DFT results

Task: estimate the HISS result for an N vacancy near the interface of SiO₂ on Si₃N₄ (within non-crystalline Si₃N₄, 1.8 Å from interface no. 1) (remark: one site in one model; a metastable level in HSE06; the defect moves or rebonds away from this site; the same calculation in HSE06 missed its lab check).
Answer: (+1/0) charge transition level above the VBM of amorphous Si₃N₄ 2.96 eV and (0/-1) charge transition level above the VBM of amorphous Si₃N₄ 3.07 eV